Simulation summary

Crystal; Symmetry; System; Theory; Remark; Surface energy γ [J/m^2]
WMo₂Si₆(001) surface; C222, orthorhombic; film thickness 6.6 Å; SevenNet-0 (machine-learned potential); -; 1.11
IrO2; P42/mnm; (100) surface, 13.5 Å film; MACE-MPA-0 (machine-learned potential); -; 1.76
Zn5S3Se2; R3m; (11-20) surface, 7.7 Å film; GGA-PBE; doubtful: it includes the strain energy of another functional's geometry; 0.32
TiGe2; Immm; (010) surface, 8.8 Å film; GGA-PBEsol; -; 1.55
Mg5Se2Te3; C2/m; (100) surface, 18.3 Å film; r²SCAN; -; 0.38
L1₀-ordered AgAu(110) surface; -; film thickness 10.3 Å; PET-OMat-S (machine-learned potential); -; 0.84
lutetium nickel borocarbide(100) surface; I4/mmm, tetragonal; film thickness 6.9 Å; PW91; doubtful: it includes the strain energy of another functional's geometry; 2.22
beta-tellurium trioxide(112̄0) surface; -; film thickness 12.6 Å; MACE-MPA-0 (machine-learned potential); -; 0.87
CoNiSi₂(010) surface; Pmn2₁, orthorhombic; film thickness 15.5 Å; MACE-MPA-0 (machine-learned potential); -; 2.24
BaAg₂SnSe₄(001) surface; I222, orthorhombic; film thickness 4.3 Å; GGA-PBE; -; 0.22
Bh CoPt; P-6m2; (11-20) surface, 9.4 Å film; GGA-PBE; doubtful: it includes the strain energy of another functional's geometry; 2.39
cesium tin(IV) iodide(111) surface; Fm3̄m, cubic; film thickness 13.3 Å; GGA-PBEsol; -; 0.06
HfZr₂N₃(101̄0) surface; P3̄m1, trigonal; film thickness 5.5 Å; vdW-DF-cx; doubtful: it includes the strain energy of another functional's geometry; 3.13
Mo₅As₄(110) surface; I4/m, tetragonal; film thickness 13.5 Å; r²SCAN; doubtful: it includes the strain energy of another functional's geometry; 1.06
magnesium tungstate(110) surface; I4₁/amd, tetragonal; film thickness 7.1 Å; GGA-PBEsol; -; 0.65
palladium ditelluride(111) surface; Pa3̄, cubic; film thickness 7.6 Å; r²SCAN; -; 0.47